## Ag2HgGeO4 (space group Fmm2, orthorhombic)
r2SCAN results
4d-projected local density of states at the Fermi level per eV per silver atom: 0.066
5d-projected local density of states at the Fermi level per eV per mercury atom: 0.006
4s-projected local density of states at the Fermi level per eV per germanium atom: 0.00
4p-projected local density of states at the Fermi level per eV per germanium atom: 0.001
2p-projected local density of states at the Fermi level per eV per oxygen atom: 0.035

## Y3ZrP4 (space group Cmmm, orthorhombic)
r2SCAN results
4d-projected local density of states at the Fermi level per eV per yttrium atom: 0.22
4d-projected local density of states at the Fermi level per eV per zirconium atom: 0.55
3p-projected local density of states at the Fermi level per eV per phosphorus atom: 0.082

## NpPu2N3 (space group Immm, orthorhombic)
r2SCAN results
6d-projected local density of states at the Fermi level per eV per neptunium atom: 0.11
5f-projected local density of states at the Fermi level per eV per neptunium atom: 0.51
6d-projected local density of states at the Fermi level per eV per plutonium atom: 0.21
5f-projected local density of states at the Fermi level per eV per plutonium atom: 1.54
2p-projected local density of states at the Fermi level per eV per nitrogen atom: 0.021

## ZrCuIn (space group P-62m, hexagonal)
r2SCAN results
4d-projected local density of states at the Fermi level per eV per zirconium atom: 0.78
3d-projected local density of states at the Fermi level per eV per copper atom: 0.11
5s-projected local density of states at the Fermi level per eV per indium atom: 0.010
5p-projected local density of states at the Fermi level per eV per indium atom: 0.15

## Sc5TaC4 (space group C2/m, monoclinic)
r2SCAN results
3d-projected local density of states at the Fermi level per eV per scandium atom: 0.41
5d-projected local density of states at the Fermi level per eV per tantalum atom: 0.26
2p-projected local density of states at the Fermi level per eV per carbon atom: 0.085

## Ti6Ga5Al (space group C2/m)
r2SCAN results
3d-projected local density of states at the Fermi level per eV per titanium atom: 1.05
4s-projected local density of states at the Fermi level per eV per gallium atom: 0.008
4p-projected local density of states at the Fermi level per eV per gallium atom: 0.15
3p-projected local density of states at the Fermi level per eV per aluminum atom: 0.13

## Pd4Ga3Si (space group R3, rhombohedral)
r2SCAN results
4d-projected local density of states at the Fermi level per eV per palladium atom: 0.14
4s-projected local density of states at the Fermi level per eV per gallium atom: 0.069
4p-projected local density of states at the Fermi level per eV per gallium atom: 0.15
3p-projected local density of states at the Fermi level per eV per silicon atom: 0.17

## Ca2MgZn3Si4 (space group P-4m2, tetragonal)
r2SCAN results
3d-projected local density of states at the Fermi level per eV per calcium atom: 0.13
3d-projected local density of states at the Fermi level per eV per zinc atom: 0.014
3p-projected local density of states at the Fermi level per eV per silicon atom: 0.32

## Sc4NiRh2 (space group R-3m, rhombohedral)
r2SCAN results
3d-projected local density of states at the Fermi level per eV per scandium atom: 0.50
3d-projected local density of states at the Fermi level per eV per nickel atom: 0.13
4d-projected local density of states at the Fermi level per eV per rhodium atom: 0.14

## La4Sb2AsS (space group P2/m)
r2SCAN+rVV10 results
3p-projected local density of states at the Fermi level per eV per sulfur atom: 0.037

## Lu3Cu4Ge4 (space group Immm, orthorhombic)
r2SCAN results
5d-projected local density of states at the Fermi level per eV per lutetium atom: 0.31
4f-projected local density of states at the Fermi level per eV per lutetium atom: 0.001
3d-projected local density of states at the Fermi level per eV per copper atom: 0.078
4s-projected local density of states at the Fermi level per eV per germanium atom: 0.012
4p-projected local density of states at the Fermi level per eV per germanium atom: 0.15

## Ta2MnFe5B2 (space group P4/mbm, tetragonal)
r2SCAN results
5d-projected local density of states at the Fermi level per eV per tantalum atom: 0.34
3d-projected local density of states at the Fermi level per eV per manganese atom: 0.58
3d-projected local density of states at the Fermi level per eV per iron atom: 0.81
2p-projected local density of states at the Fermi level per eV per boron atom: 0.11

## LaZn4 (space group Cmcm)
r2SCAN results
5d-projected local density of states at the Fermi level per eV per lanthanum atom: 1.32
4f-projected local density of states at the Fermi level per eV per lanthanum atom: 0.093
3d-projected local density of states at the Fermi level per eV per zinc atom: 0.010

## Ba2MgSn (space group Fm-3m, cubic)
r2SCAN results
5d-projected local density of states at the Fermi level per eV per barium atom: 0.23
5s-projected local density of states at the Fermi level per eV per tin atom: 0.032
5p-projected local density of states at the Fermi level per eV per tin atom: 0.090

## Mg4Ir3Cu (space group I4/mmm, tetragonal)
r2SCAN results
5d-projected local density of states at the Fermi level per eV per iridium atom: 0.60
3d-projected local density of states at the Fermi level per eV per copper atom: 0.10

## TaAl3 (space group Pmmn, orthorhombic)
r2SCAN results
5d-projected local density of states at the Fermi level per eV per tantalum atom: 0.13
3p-projected local density of states at the Fermi level per eV per aluminum atom: 0.013